According to WC, a (100)-oriented surface of Ti-Pt-Au-Cu compound TiPtAuCu (I-4m2, tetragonal) (slab thickness = 11.7 Å) (remark: doubtful) has a density of states within about 0.2 eV of the Fermi level of 0.770 states/eV per atom.
According to HSE, BaPdGe2 (barium palladium germanide) (R-3m, rhombohedral) has a density of states within about 0.2 eV of the Fermi level of 0.302 states/eV per atom and a mean Fermi velocity of 6.489 10⁵ m/s.